r²SCAN+rVV10 predicts that Ba4AuBi2As2 [C2/m] has an interband ε2 (0.5 eV) of 0.15, an interband ε2 (0.75 eV) of 1.2, an interband ε2 (1 eV) of 3.1, an interband ε2 (1.25 eV) of 5.9, an interband ε2 (1.5 eV) of 9.5 and an interband ε2 (2 eV) of 11.